First-principles data

## excess Mn atom in non-crystalline InGaZnO4, in charge state +3, mean value across supercells
HSE06 on r²SCAN geometries results
remark: not checked against measurements; a learned potential made the glass; a lower path may be missing
barrier to migrate 10 Å from its lowest site: 3.06 eV

## extra W atom in organosilicate glass (SiCOH) whose bridges are one-quarter CH2, in charge state +1, mean value across supercells
DD-PBE0 on r²SCAN geometries results
remark: not checked against measurements; the glass is a bond-switching model; a lower path may be missing; charge or spin leaves the guest in some cells; an electronic state is unsure; a saddle is unconfirmed
barrier to migrate 10 Å from its lowest site: 4.18 eV

## excess Cd atom in non-crystalline Si3N4, in charge state 0, mean value across supercells
PBEsol on r²SCAN geometries results
remark: not checked against measurements; a learned potential made the glass; the guest binds to a flaw of the glass in some cells; a lower path may be missing
barrier to migrate 10 Å from its lowest site: 4.59 eV

## excess Ge atom in non-crystalline Zr2Al2O7, in charge state +2, mean value across supercells
PBEsol on r²SCAN geometries results
remark: not checked against measurements; a learned potential made the glass; a lower path may be missing
barrier to migrate 10 Å from its lowest site: 2.95 eV

## an extra Ti atom in amorphous In2O3, charge +4, mean over cells
r²SCAN results
remark: not checked against measurements; a learned potential made the glass; may be too low, as a lower state was found; a lower path may be missing
barrier to migrate 10 Å from its lowest site: 2.97 eV

## excess Mo atom in non-crystalline Zn2SiO4, in charge state 0, mean value across supercells
r²SCAN results
remark: not checked against measurements; a learned potential made the glass; charge or spin leaves the guest in some cells; a saddle is unconfirmed; a lower path may be missing
barrier to migrate 10 Å from its lowest site: 2.91 eV

## an extra Ni atom in amorphous LaAlO3, charge +2, mean over cells
r²SCAN+rVV10 on r²SCAN geometries results
remark: not checked against measurements; a learned potential made the glass; a lower path may be missing; an electronic state is unsure
barrier to migrate 10 Å from its lowest site: 2.76 eV

## excess Mo atom in non-crystalline Al2SiO5, in charge state 0, mean value across supercells
HSE06 on r²SCAN geometries results
remark: not checked against measurements; a learned potential made the glass; an electronic state is unsure; may be too low, as a lower state was found; a lower path may be missing
barrier to migrate 10 Å from its lowest site: 2.19 eV

## amorphous SiOₓ (x = 1.75) containing one interstitial La atom, in charge state +1, mean value across supercells
r²SCAN results
remark: not checked against measurements; the glass is a bond-switching model; a lower path may be missing
barrier to migrate 10 Å from its lowest site: 2.91 eV

## excess Al atom in non-crystalline Si4O5N2, in charge state 0, mean value across supercells
PBEsol on r²SCAN geometries results
remark: not checked against measurements; a learned potential made the glass; charge or spin leaves the guest in some cells; a lower path may be missing
barrier to migrate 10 Å from its lowest site: 2.75 eV

## an extra Ir atom in organosilicate glass (SiCOH) with one methyl group to three Si, charge 0, mean over cells
r²SCAN results
remark: not checked against measurements; the glass is a bond-switching model; a lower path may be missing
barrier to migrate 10 Å from its lowest site: 2.33 eV

## an extra La atom in amorphous In2O3, charge +3, mean over cells
PBEsol on r²SCAN geometries results
remark: not checked against measurements; a learned potential made the glass; a lower path may be missing
barrier to migrate 10 Å from its lowest site: 3.70 eV

## excess Ru atom in non-crystalline La2Hf2O7, in charge state +1, mean value across supercells
DD-PBE0 on r²SCAN geometries results
remark: not checked against measurements; a learned potential made the glass; a lower path may be missing
barrier to migrate 10 Å from its lowest site: 2.28 eV

## extra Sr atom in porous organosilicate dielectric (SiCOH) with 2 CH3 : 3 Si, in charge state +2, mean value across supercells
r²SCAN results
remark: not checked against measurements; the glass is a bond-switching model
barrier to migrate 10 Å from its lowest site: 1.34 eV

## an extra Ni atom in amorphous ZrO2, charge 0, mean over cells
HSE06 on r²SCAN geometries results
remark: not checked against measurements; a learned potential made the glass
barrier to migrate 10 Å from its lowest site: 1.93 eV

## excess Ag atom in non-crystalline Ga2O3, in charge state +1, mean value across supercells
HSE06 on r²SCAN geometries results
remark: not checked against measurements; a learned potential made the glass; a lower path may be missing
barrier to migrate 10 Å from its lowest site: 2.94 eV

## W interstitial in carbon-doped oxide (SiCOH) with CH3:Si = 2:3, in charge state 0, mean value across supercells
r²SCAN results
remark: not checked against measurements; the glass is a bond-switching model; an electronic state is unsure; a saddle is unconfirmed; a lower path may be missing; charge or spin leaves the guest in some cells
barrier to migrate 10 Å from its lowest site: 5.46 eV

## excess Co atom in non-crystalline TeO2, in charge state 0, mean value across supercells
r²SCAN results
remark: not checked against measurements; a learned potential made the glass
barrier to migrate 10 Å from its lowest site: 2.18 eV

## an extra Zn atom in amorphous ZrSiO4, charge +2, mean over cells
DD-PBE0 on r²SCAN geometries results
remark: not checked against measurements; a learned potential made the glass
barrier to migrate 10 Å from its lowest site: 1.87 eV